[LAK on r2SCAN geometries] a-InGaZnO4 cooled at a rate of 270 × 10¹² K/s, O atom (bonded to 2 In and 1 Ga; 2.39 Å from the defect) at interstitial H (charge -1; as H on metal; nearest metals Ga at 1.6 Å, Ga at 2.0 Å, In at 2.6 Å, Zn at 3.5 Å and Zn at 3.5 Å) (remark: such values missed their lab check; a learned potential made the glass; usually not the lowest form at this charge): nuclear quadrupole coupling constant C_Q of ¹⁷O = 5.36 MHz